Crystal; Symmetry; Case; Method; Result
SnCdSe₂; P4/mmm, No. 123; -2.4% axial strain in the [001] direction; PBEsol; computed electronic band gap 0.00 eV
LiCuSb; P6₃mc, No. 186; -; PBEsol; volume per atom 17.4 Å³/atom
LaLuAl₂O₆; R32, No. 155; under biaxial strain of +2.4% in the (0001) plane, other dimensions fixed; rSCAN; computed Eg (direct) 5.320 eV
LiBS₂ (lithium metathioborate); R3m, No. 160; -; PBE; volume per atom 15.4 Å³/atom